Simulation summary

1. Ta3B2 (space group P4/mbm), DFT-r2SCAN optimised crystal structure: LAK ballistic conductance per area (across the (001) plane) 0.600 ×10¹⁵ S/m², ballistic conductance per area (across the (100) plane) 0.447 ×10¹⁵ S/m², ballistic conductance per area (across the (110) plane) 0.439 ×10¹⁵ S/m², ballistic conductance per area (across the (101) plane) 0.552 ×10¹⁵ S/m², ballistic conductance per area (across the (111) plane) 0.523 ×10¹⁵ S/m²
2. the aqueous cleavage of the Zr-O bond of Zr(OH)3-OZr(OH)3 (a cluster model of ZrO2) by water (helped by NH3), 3 further explicit waters, etchant at 1 mol/L, hydrolysis: ωB97M-V/C-PCM//B3LYP-D4 (remark: this method missed its lab check; the change with temperature is unreliable; rough, as its top isn't a saddle; the metal has fewer neighbors than in many solids, so may react far more easily than its film; the metal may hold too few waters; ωB97M-V's barriers on metals are below measured ones; forms with a further bridge, which can be much lower, were left out) log10 of the Eyring rate per bond in s⁻¹ (80 °C, 1 mol/L of etchant) 1.3
3. rupture of the Si–Si bond in SiH2(SiH3)-SiH3 (a cluster representing silicon) by hydrolysis in aqueous medium with H3PO4 as promoter, 3 additional explicit water molecules, 1 M etchant, direct pathway without adduct formation: r²SCAN-D4/SMD//B3LYP-D4 (remark: this method missed its lab check) Gibbs energy barrier at 25 °C (largest rise from the reactants or any minimum reached first) 139.7 kJ/mol, log10 of the Eyring rate per bond in s⁻¹ (25 °C, 1 mol/L of etchant) -11.7
4. GeClBr + Br⁻ channel of DEA to gaseous GeClBr2: ωB97M-V//ωB97X-D3(BJ) (remark: not checked against measurements) thermochemical threshold energy at 0 K -1.91 eV
5. amorphous multicomponent oxide with In, Ga and Zn cations in a mole ratio of 1:3:6, O atom (neighbours Ga at 1.90 Å (which has 4 O), Zn at 1.96 Å (3 O), Zn at 2.03 Å (5 O), Zn at 2.07 Å (3 O); 2.93 Å from the defect) at an O vacancy (charge 0; the missing O was bonded to 1 Ga and 3 Zn; nearest metals Ga at 1.6 Å, Zn at 1.6 Å, Zn at 1.9 Å, Zn at 2.5 Å and Zn at 3.3 Å): LAK on r²SCAN geometries (remark: such values missed their lab check; a learned potential made the glass) quadrupole coupling C_Q of ¹⁷O 2.99 MHz, field-gradient asymmetry η 0.76
6. gaseous ZrO(OH)⁻, singlet, anion of: hydroxooxozirconium: ωB97X-D3(BJ) shortest Zr-O distance (center to ligand) 1.760 Å, longest Zr-O distance (center to ligand) 1.992 Å, O-Zr-O angle 109 degrees
7. molybdenum cluster (n = 5) on a monolayer WS2 support, lowest in energy among the flat-lying isomers: r²SCAN+rVV10 shortest Mo-Mo distance within the cluster 2.06 Å, shortest distance to a surface S atom 2.42 Å, net Bader charge on the cluster 1.15 e, net Hirshfeld spin moment on the cluster 0.0 μB, adhesion energy against the free cluster frozen in this shape (positive if bound) 4.15 eV
8. bare (111)-oriented iridium surface, O atom (in C4O4W; bonded to C; O-C 1.15 Å; one of 3 alike) of reacted W(CO)6 (split into C4O4W (on Ir) and 2 × CO (on Ir)), adsorption density 0.98 nm⁻²: RPBE ΔSCF on r²SCAN+rVV10 geometries (remark: its lab check passed, but had no case like this; other products may be lower) core-level O 1s binding energy (from the Fermi level, calibrated to one measured line) 531.67 eV
9. β-Si3N4(0001) with 6.0 NH2 and 6.0 NH per nm², band of the N-H stretch of hydrogen-bonded NH bonded to two Si (one mode per cell) at the reacting site after the step N-HfCl3* + NH3 → N-HfCl2(NH2)* + HCl (earlier: HfCl4 binds at N-H and loses Cl as HCl), 1.5 nm² cell: rev-vdW-DF2 (remark: such values missed their lab check in r2SCAN+rVV10; the product may have lower forms) harmonic wavenumber 2966 cm-1
10. GaSb, C_Ga center, +1 charge state, 1 × 10²⁰ defects per cm³, excluding phonon scattering by free carriers: r²SCAN + T-matrix and Boltzmann transport (remark: this method missed its lab check on dopants that give free carriers) lattice thermal conductivity at 300 K (with only the defect's mass change) 31.4 W/(m K)
11. amorphous InGaZnO4 of low density (5.53 g/cm³), O atom (bonded to 2 In and 2 Zn; 3.33 Å from the defect) at an O vacancy (charge 0; the missing O was bonded to 3 In and 1 Ga; nearest metals In at 1.7 Å, Ga at 1.8 Å, In at 2.4 Å, In at 2.6 Å and Zn at 3.3 Å): r²SCAN (remark: such values missed their lab check; a learned potential made the glass) quadrupole coupling C_Q of ¹⁷O -2.80 MHz, field-gradient asymmetry η 0.86
12. GeH4 adsorbed on bare Rh(111), coverage 1.01 per nm², reacted: split into GeH (on Rh) and 3 × H (on Rh), 3 Ge-H bonds opened: r²SCAN+rVV10 net Bader charge on the adsorbate's original atoms -0.08 e, work function change on adsorption -0.28 eV
13. junction of two Si-terminated CaF2-type CoSi2(111) electrodes separated by a layer of O with an areal density of 8.2 atoms nm⁻², written bottom/top, close-packed rows ∥, the two leads aligned with each other: r²SCAN (remark: an idealized interface; a lower structure may exist) net Bader charge per area of the O -13.8 e/nm²
14. Si, interstitial vanadium, N↑ − N↓ equivalent to 3 μB at q = +2 and 4 μB at q = +1: HSE06 (remark: this level is far from its measurements; such energies were too low in their lab check) vertical emission energy if radiative (electron capture at charge +2) 0.69 eV, vertical photoionization energy (electron release from charge +1) 0.73 eV, vertical emission energy if radiative (hole capture at charge +1) 0.41 eV, vertical photoionization energy (hole release from charge +2) 0.45 eV
15. SiC (space group P6_3mc), cleavage along the (0001) plane, 4H crystal split into Si- and C-terminated halves between atomic planes separated by 1.89 Å: r²SCAN (remark: may depend on the slab's thickness) rigid separation energy (rigidly separated, far apart) 7.498 J/m²
16. a-Si2N2O, one triplet O2 molecule, at one cell's bottleneck, in a ring of 6 Si, 5 N and 1 O atoms, centred 1.85 Å from the nearest atom of the undisturbed glass, closest contact O to N 2.36 Å, at the transition state: r²SCAN+rVV10 (remark: a learned potential made the glass; the search can miss sites where the gas takes an electron or reacts; for the intact gas, which may also react with the glass) harmonic wavenumber of the guest with the glass held still (highest mode) 1460 cm-1, harmonic wavenumber of the guest with the glass held still (2nd highest mode) 380 cm-1, harmonic wavenumber of the guest with the glass held still (3rd highest mode) 310 cm-1, harmonic wavenumber of the guest with the glass held still (4th highest mode) 220 cm-1, harmonic wavenumber of the guest with the glass held still (5th highest mode) 180 cm-1
17. reaction RuCp2* → Ru(cyclo[CCHCHCHCH])(Cp)* + H* on Ru(0001) precovered with 5.0 O per nm², A = 1.59 nm²: rev-vdW-DF2 (remark: this method missed its lab check on clean surfaces' barriers) activation barrier from the adsorbed reactant 0.29 eV, energy of the transition state less that on the clean surface, both relative to the gas 0.13 eV
18. isolated neutral Ba–Ba diatomic system, lowest-energy state found, with respect to the isolated atoms: scalar-relativistic Hartree-Fock (remark: not checked against measurements) interaction energy (2.4 Å apart) 5.440 eV, interaction energy (2.6 Å apart) 3.277 eV, interaction energy (2.8 Å apart) 2.032 eV, interaction energy (3 Å apart) 1.306 eV, interaction energy (3.25 Å apart) 0.792 eV
19. NiSi (space group Pnma), randomly distributed B_Si substitutional defects, 6% of Si sites, equivalent to 3.1 per 100 total lattice sites: LDA on PBEsol geometries density of states at the Fermi level 0.27 states/(eV atom)
20. the aqueous equilibrium [Hg(H2O)6]²⁺ + C3H4N2 ⇌ [Hg(C3H4N2)(H2O)5]²⁺ + H2O, ligand, in any protonation state: imidazole: ωB97M-V/SMD//B3LYP-D4 with 12 explicit outer waters (remark: this method missed its lab check; the method's mean absolute error on like measurements is 1.8 log units) log10 of the binding constant at 25 °C 7.3, standard Gibbs energy of reaction at 25 °C -41.6 kJ/mol
21. the reaction TiCl4* + AlH3* → AlH3Cl* + TiCl3* on Al-terminated γ-TiAl(110): harmonic transition-state theory on rev-vdW-DF2 (remark: this method missed its lab check on barriers; a bond is so stretched that an adsorbate may be little more than its pieces) log10 of the backward rate constant in s⁻¹ (300 °C, per site at unit coverages) 7.0
22. antipolar o-phase (Pbca) of Hf0.5Zr0.5O2 in which N replaces 9.38% of the host anions and charge-balancing vacancies take up 4.69% of the O sublattice, fully relaxed Hf16Zr16O55N6 supercell, one special quasi-random structure: r²SCAN+rVV10 effective coordination number of Hf 6.6, mean bond length of Hf 2.132 Å, effective coordination number of Zr 6.4, mean bond length of Zr 2.146 Å, effective coordination number of O 3.4, mean bond length of O 2.137 Å
23. surface obtained from bare rutile TiO2(110) by removing 3.5 O per nm² and incorporating 2 Cl for every O lost, reaction O(surface) + 2 HCl(g) → 2 Cl(surface) + H2O(g), cell area 1.15 nm²: rev-vdW-DF2//r²SCAN+rVV10 (remark: not checked against measurements; sensitive to the slab's thickness) mean reaction energy (from zero up to this coverage) -0.82 eV, mean reaction energy (from 2.6 per nm² up to this coverage) -0.44 eV
24. amorphous indium zinc oxide with an atomic In:Zn ratio of 1:1, O atom (of a hydroxyl; neighbours Zn at 2.11 Å (which has 5 O), In at 2.19 Å (6 O), In at 2.40 Å (6 O); H at 0.972 Å; 0.97 Å from the defect) at interstitial H (charge -1; as a hydroxyl; nearest metals Zn at 2.2 Å, Zn at 2.4 Å, In at 2.6 Å, In at 2.6 Å and In at 2.7 Å): r²SCAN (remark: such values missed their lab check; a learned potential made the glass; metals trap two of the electrons, and in HSE06 such forms are almost never as stable as charge +1; includes a lasting rearrangement of the glass) quadrupole coupling C_Q of ¹⁷O -5.67 MHz, field-gradient asymmetry η 0.33